{"formula": "low-density amorphous InGaZnO4 (5.24 g/cm³)", "case": "O atom (bonded to 2 Ga and 1 Zn; 3.26 Å from the defect) at interstitial H (charge +1; as a hydroxyl; nearest metals Zn at 2.4 Å, Zn at 2.5 Å, In at 2.7 Å, Ga at 3.5 Å and In at 3.6 Å)", "xc": "r2SCAN meta-GGA", "remark": "not checked against measurements; a learned potential made the glass; without the cell's charged background, about 0.2 eV higher per unit of positive charge; with the core hole its sign may differ", "O 1s binding energy shift in the initial-state approximation, relative to the O mean in the pristine film [eV]": 0.16, "O 1s binding energy shift in the initial-state approximation, relative to the same atom without the defect [eV]": 0.11}